At the r²SCAN level, an extra W atom in amorphous Ta40W35Si25 (relaxed from the largest voids, mean over sites) (remark: this method missed its lab check; a learned potential made the glass; some hops end in hardly any well; other atoms move most in some hops; the glass settled further at some sites; single hops understate the barrier to diffusion) shows a minimum single-hop barrier of 1.26 eV and a solution energy at the easiest hop's saddle against bulk W of 2.73 eV.